First-principles data

DFT-LDA predicts that wurtzite GaN with compensating vacancies on 2.08% of the cation sites and compensating vacancies on 2.08% of the N sites (stress-free, Ga47N47 cell) (remark: not checked against measurements; the gap is narrow, which makes responses unsure) has a k_t² of 1.6 %.
HSE06 hybrid DFT predicts that Ba1 Pd2 Sb2 (P4/nmm) (r2SCAN-optimized geometry) has a product of bulk resistivity and electron mean free path for current along a, with constant mean free path of 12.5 ×10⁻¹⁶ Ω m², a resistivity–mean free path product for transport along c, constant-λ approximation of 76.5 ×10⁻¹⁶ Ω m² and a ρ0λ from the directionally averaged conductivity in the constant-mean-free-path approximation of 17.4 ×10⁻¹⁶ Ω m².
transition-state theory on PBE0-D3(BJ) predicts that the gas-phase reaction Li(OEt) → Li(OH) + C2H4 (remark: not checked against measurements) has a log10(k∞/s⁻¹) at 200 °C of -13.0, a log10(k∞/s⁻¹) at 300 °C of -8.3 and a log10(k∞/s⁻¹) at 400 °C of -5.1.
RPBE//rev-vdW-DF2 gives splitting of CH2C(C)CO* into co-products CH2CC* and CO* on the (10-15) face of ruthenium (remark: the top lies below the separated reactants or products) an activation barrier relative to the adsorbed reactant of -0.33 eV.
rev-vdW-DF2 predicts that loss of one F atom from adsorbed SiF3I to the surface, forming SiF2I* and F*, on Si-terminated CoSi2(111) (remark: this method missed its lab check; a lower path, on which other bonds change too, may exist) has an activation barrier relative to the adsorbed reactant of 1.02 eV and a TS energy vs. gas-phase reactant of 0.70 eV.
r2SCAN meta-GGA predicts that an O vacancy near an interface of the HfO2/SiO2/Si(001) stack (0.3 Å into the Si from interface 1, the upper (001) face of Si against SiO2, total charge 0, reaction: among the atoms of Si-Si + HCl, a step that breaks Si-Si, Hf-Cl and O-H and forms Si-H, Si-Cl and Si-H) (remark: one path at one site in one model; a more direct path may be much lower; an end point may not be fully relaxed; more than one step, with one saddle converged; not checked against measurements) has a saddle-point energy relative to the neutral site and HCl at infinite separation of 0.79 eV.
RPBE//rev-vdW-DF2 gives the adsorbed CH3F species on the N-terminated (10-11) facet of ε-phase TaN (remark: the same calculation in rev-vdW-DF2 missed its lab check) a surface binding energy of the adsorbate, Eb (negative if bound) of -0.30 eV and an E_form (ref. CH4(g), HF(g), H2(g)) of 0.90 eV.
B3LYP-D4/C-PCM with 12 explicit outer waters predicts that the [Pd(C3H4N2)(H2O)3]2+ cation in aqueous media (square planar, singlet, ligand bound by 1 ring N, protonated at ring N; ligand, in any protonation state: imidazole) (remark: a structure keeps a stray imaginary mode) has a mean palladium–ring nitrogen bond length of 1.989 Å, an average Pd–O distance to the coordinated water molecules of 2.048 Å, a total number of HBs donated to the outer solvating waters of 7 and a nHB accepted from outer-shell waters of 1.
HSE06 hybrid DFT gives H_i near the interfaces of Hf0.5Zr0.5O2 with a SiO2 interlayer on Si(001) (depth 6.5 Å in Si at interface 1 (top (001) Si face against SiO2), bonded to 2 Si in charge state +1 and to 1 Si in charge state -1) (remark: one site in one model; this method missed its lab check) an isotropic HFCC (29Si) of the atom with the largest spin population, charge state 0 of -123.7 MHz.
harmonic transition-state theory on r2SCAN+rVV10//rev-vdW-DF2 gives loss of one Br atom from adsorbed TaBr4 to the surface, forming TaBr3* and Br*, on Al-terminated Al3Ta(110) (remark: the same calculation in rev-vdW-DF2 missed its lab check on barriers) a decadic logarithm of the forward rate coefficient in s⁻¹ at 200 °C of 8.8, a decadic logarithm of the forward rate coefficient in s⁻¹ at 300 °C of 9.5, a decadic logarithm of the forward rate coefficient in s⁻¹ at 400 °C of 10.0 and a base-10 logarithm of the per-site reverse rate constant in s⁻¹ at 300 °C and unit coverages of 8.7.
r2SCAN + a Boltzmann size-effect model predicts that Au2 Ga2 In1 (P63/mmc) (grain-boundary-free, perfectly rough surfaces (p = 0), orientationally averaged) (remark: not checked against measurements; its bulk resistivity comes from a calculation that missed its lab check) has an electrical resistivity at T = 295 K for a square cross-section interconnect line with 5 nm width of 41.2 μΩ·cm, an electrical resistivity at T = 295 K for a square cross-section interconnect line with 10 nm width of 27.1 μΩ·cm, an electrical resistivity at T = 295 K for a square cross-section interconnect line with 20 nm width of 19.9 μΩ·cm and an electrical resistivity at T = 295 K for a square cross-section interconnect line with 50 nm width of 15.7 μΩ·cm.
transition-state theory on r2SCAN+rVV10 predicts that a single Ru adatom on Mo(110) with Ag in a quarter of its top layer (remark: not checked against measurements; the adatom is metastable, as it's lower once it enters or rearranges the surface; the added element's arrangement is assumed) has a rate constant k_hop(25 °C) per path, easiest direction of 1.7e-18 s⁻¹, a rate constant k_hop(100 °C) per path, easiest direction of 2.1e-12 s⁻¹, a rate constant k_hop(250 °C) per path, easiest direction of 1.8e-05 s⁻¹ and a rate constant k_hop(400 °C) per path, easiest direction of 0.13 s⁻¹.